Simulation summary

According to HSE06, GaCoNa2O4 (C2/m) has a computed VBM–CBM gap of 4.25 eV.
At the PBE level, an Al-on-Sn substitution (site 2 of 2) in Sn2Ti2S7Se (P3m1) (1 out of 6) (remark: doubtful: it includes the strain energy of another functional's geometry) shows a substitution energy of -0.74 eV.